r2SCAN meta-GGA run on hole-induced peroxide defect (self-trapped holes, net charge +2) in amorphous In-Ga-Zn oxide of atomic ratio In:Ga:Zn = 10:1:1, charge +2, as a peroxide ion, with O bonded to Zn at 1.92 Å, In at 2.14 Å, and O bonded to In at 2.14 Å, In at 2.30 Å, Zn at 2.48 Å (remark: a learned potential made the glass) finished: oxygen–oxygen bond length = 1.501 Å, highest defect-mode frequency in the harmonic, fixed-host approximation = 840 cm^-1, mean QTAIM charge of those O atoms = -0.69 e
ωB97X-D3(BJ) run on gaseous HfCl3(O2CH)⁻, doublet, anion of: trichloro(formato)hafnium finished: Hirshfeld spin population on the formato ligand = 0.06
HSE06 on r²SCAN geometries run on amorphous In-Ga-Zn-O (In:Ga:Zn = 4:2:3), O atom (bonded to 3 In and 1 Zn; 3.91 Å from the defect) at an O vacancy (charge 0; the missing O was bonded to 3 In and 1 Zn; nearest metals In at 1.7 Å, In at 2.1 Å, Zn at 2.4 Å, In at 2.7 Å and Zn at 3.1 Å) (remark: such values missed their lab check; a learned potential made the glass; it may ionize in a larger cell) finished: ¹⁷O NMR quadrupolar coupling parameter C_Q = -1.09 MHz
ωB97M-V/SMD//B3LYP-D4 run on third transition state in the aqueous cleavage of the Ge-Ge bond of Ge(GeH3)F2-GeH3 (a cluster model of germanium) by OH⁻, 3 further explicit waters, etchant at 1 mol/L, associative path; at this point: H transfer finished: IAO net charge q(Ge) of the central atom = 1.41 e, IAO charge q(Ge) of the leaving atom = -0.12 e
PBE0-D3(BJ)//ωB97X-D3(BJ) run on bimolecular oxidative-addition reaction between CuCl(g) and SiH2Cl2(g) producing Cu(SiH2Cl)Cl2(g) (remark: the same calculation in ωB97M-V missed its lab check on activation energies) finished: Δ‡H at 298 K (triplet PES, referenced to separated reactants) = 213.7 kJ/mol
scalar-relativistic LDA run on pair of neutral Be and In atoms in vacuum, lowest electronic state found, head-on collision, by centre-of-mass energy (remark: not checked against measurements) finished: minimum interatomic separation R_min in a collision at 1000 eV = 0.3653 Å, minimum interatomic separation R_min in a collision at 3000 eV = 0.2277 Å
r²SCAN-D4//ωB97X-D3(BJ) run on gas-phase dissociative ionization e⁻ + Zn(NHtBu)2 → Zn(NHtBu) + NHtBu⁺ (rearranged) + 2 e⁻ (remark: not checked against measurements) finished: thermodynamic energy threshold E_thr at 0 K = 8.23 eV
r2SCAN meta-GGA run on Rh [Fm-3m], free-standing (111) slab, 1.76 nm thick,, 8 atomic layers, with 8 F atoms/nm² adsorbed in an ordered layer on the top face, 300 K, current along [10-1] (remark: not checked against measurements; for the clean film: the relaxation wasn't fully converged; for the clean film: magnetic here, unlike the bulk, perhaps spuriously; for the clean film: its moments are unsure; for the clean film: functionals differ widely on its moments) finished: ballistic conductance ratio G/G_clean (same crystallographic direction) = 0.879
DFT-LDA run on wurtzite Al0.67Sc0.33N with Y on 8.33% of the cation sites, (0001) film at +3% biaxial strain, one quasi-random Al28Sc16Y4N48 cell, single domain (remark: the same calculation in r2SCAN+rVV10 missed its lab check; functionals disagree widely) finished: out-of-plane d33,f of a substrate-clamped film = 42.48 pm/V
DFT-LDA run on scandium-doped anatase TiO2 (16 f.u. cell, 3 Ti → Sc, 1 additional Sc inserted interstitially), lowest arrangement found, stress-free, space group P1, the ideal anatase cell's axes a ≤ b (remark: not checked against measurements; the cell is polar, so this may be a frozen ferroelectric's response; includes local shifts around the defects) finished: polarization estimated from nominal ionic charges = 5.4 μC/cm²
LAK on r²SCAN geometries run on amorphous In-Ga-Zn oxide (In:Ga:Zn = 5:1:6), In atom (neighbours O at 2.05, 2.11, 2.15, 2.18 and 2.40 Å; nearest metal In at 2.99 Å; 2.79 Å from the defect) at an O vacancy holding two H (charge +1; as two H on metals; the missing O was bonded to 2 In and 1 Ga; nearest metals Ga at 1.7 Å, In at 2.1 Å, Zn at 3.1 Å, In at 3.3 Å and Zn at 3.3 Å) (remark: a learned potential made the glass; the structure isn't a minimum in HSE06; the isotropic part lacks core polarization; this form is never the stable one in HSE06) finished: Fermi contact term for ¹¹⁵In = -57.1 MHz, ¹¹⁵In A-tensor principal value (smallest by absolute value) = -55.0 MHz, ¹¹⁵In HFCC (intermediate-magnitude principal component) = -56.0 MHz, A_max(¹¹⁵In) (hyperfine principal value of largest magnitude) = -60.4 MHz
optB88-vdW//rev-vdW-DF2 run on formation of SiF* and an adsorbed hydrogen atom from SiHF* on silicon-terminated C49-type TiSi2(021) (Miller indices for a < c < b) (remark: not checked against measurements) finished: reaction energy with each species adsorbed separately = -0.37 eV
r²SCAN+rVV10 run on w-Al0.75Sc0.25N with 12.5% Si and 4.17% compensating vacancies on the cation sublattice, stress-free, one quasi-random Al28Sc12Si6N48 cell finished: cell volume normalized per cation site = 22.10 Å³, c/a ratio = 1.525, ū (cell-averaged internal parameter) = 0.4006
RPBE//rev-vdW-DF2 run on adlayer of Cp on N-terminated ε-TaN(10-11), 1.12 nm² cell (remark: not checked against measurements) finished: E_f per adsorbate at 0.9 nm⁻² (average, referenced to CH4(g) and H2(g)) = 5.63 eV, E_f per adsorbate at 1.8 nm⁻² (average, referenced to CH4(g) and H2(g)) = 5.64 eV, E_f per adsorbate at 3.6 nm⁻² (average, referenced to CH4(g) and H2(g)) = 6.00 eV
r²SCAN with semicore states run on a-InGaZnO4 obtained at a quenching rate of 270 K ps⁻¹, Zn atom (bonded to 5 O at 1.93 to 2.27 Å), defect-free, quenched sample 4 (remark: such values missed their lab check; a learned potential made the glass) finished: ⁶⁷Zn quadrupolar coupling constant C_Q = 24.5 MHz
r2SCAN meta-GGA run on ferroelectric orthorhombic HfO2, interstitial H adjacent to Al substituting for Hf (H_i–Al_Hf), charge -2, C1 symmetry, local vibrational mode: the highest of 3 finished: fraction of the mode's kinetic energy localized on the defect's H atom = 0.98
scalar-relativistic CCSD(T) run on an isolated pair of neutral Kr and Pb atoms, lowest electronic state found, relative to the separate atoms (remark: not checked against measurements; lacks spin-orbit coupling, which matters here) finished: interatomic potential at 1.1 Å = 177.9 eV, interatomic potential at 1.2 Å = 119.5 eV, interatomic potential at 1.3 Å = 81.78 eV, interatomic potential at 1.4 Å = 56.70 eV, interatomic potential at 1.5 Å = 39.62 eV, interatomic potential at 1.6 Å = 27.81 eV
HSE06 on r²SCAN geometries run on amorphous Ga-Zn mixed oxide with a molar Ga-to-Zn ratio of 1:5, H atom (neighbours Zn at 1.60 Å (which has 3 O), Zn at 1.70 Å (3 O); nearest O at 2.72 and 2.73 Å) at an O vacancy holding one H (charge 0; as H on metal; the missing O was bonded to 4 Zn; nearest metals Zn at 1.7 Å, Zn at 2.1 Å, Zn at 2.2 Å, Zn at 2.7 Å and Ga at 3.2 Å) (remark: not checked against measurements; a learned potential made the glass; it may ionize in a larger cell; this form is never the stable one in HSE06) finished: ¹H Fermi contact hyperfine coupling = 53.3 MHz, principal ¹H hyperfine coupling constant of least magnitude = 48.1 MHz, second-strongest principal hyperfine coupling to the hydrogen-1 nucleus = 48.4 MHz, A_max(¹H) (hyperfine principal value of largest magnitude) = 63.4 MHz
r²SCAN+rVV10 run on CF2 on OH-terminated 4H-SiC(0001), all top-layer Si dangling bonds capped by OH, coverage 1.02 per nm², reacted: CHF2 (with H from the surface, on O) (remark: not checked against measurements; an idealized termination; other products may be lower) finished: adsorption energy with surface reaction, referenced to the gas-phase molecule (exothermic negative) = -2.62 eV
LAK on r²SCAN geometries run on amorphous In-Zn mixed oxide with a molar In-to-Zn ratio of 1:3, Zn atom (bonded to 3 O; to 4 O without the defect; 2.19 Å from the defect) at an O vacancy (charge 0; the missing O was bonded to 4 Zn; nearest metals Zn at 1.5 Å, Zn at 1.9 Å, Zn at 2.2 Å, Zn at 2.3 Å and Zn at 3.3 Å) (remark: such values missed their lab check; a learned potential made the glass; includes a lasting rearrangement of the glass) finished: ⁶⁷Zn quadrupolar coupling constant C_Q = -15.0 MHz
ωB97M-V//ωB97X-D3(BJ) run on gas-phase dissociation PMe2(iPr)⁺ → PMe(iPr) + CH3⁺ (remark: not checked against measurements) finished: dissociation energy at 0 K = 5.28 eV
transition-state theory on optB88-vdW//r²SCAN+rVV10 run on bare NiAl(110), MoCl5 adsorbed on a full inhibitor layer of aniline (bound by aniline → C6H6N* + ½ H2; 4.3 per nm²), less one molecule per cell,, 0.92 nm² cell (remark: not checked against measurements; the inhibitors move aside, over an unknown barrier; with estimated vibrations) finished: Arrhenius activation energy for molecular desorption (400 °C) = 2.12 eV, log10 of the molecular desorption rate constant in s⁻¹ at 250 °C = -2.7, log10 of the molecular desorption rate constant in s⁻¹ at 400 °C = 1.9, log10 of the molecular desorption rate constant in s⁻¹ at 550 °C = 4.8
ωB97M-V//ωB97X-D3(BJ) run on gaseous W(O)H2, name: dihydridooxotungsten finished: 2S+1 (ground state) = 3
LAK on r²SCAN geometries run on amorphous In-Zn oxide (In:Zn = 1:5), O atom (bonded to 1 In and 3 Zn; 3.32 Å from the defect) at an O vacancy (charge 0; the missing O was bonded to 3 In and 2 Zn; nearest metals In at 1.5 Å, Zn at 2.2 Å, Zn at 2.3 Å, In at 2.6 Å and In at 2.6 Å) (remark: such values missed their lab check; a learned potential made the glass; the sign means little, as η is near 1) finished: ¹⁷O NMR quadrupolar coupling parameter C_Q = 1.21 MHz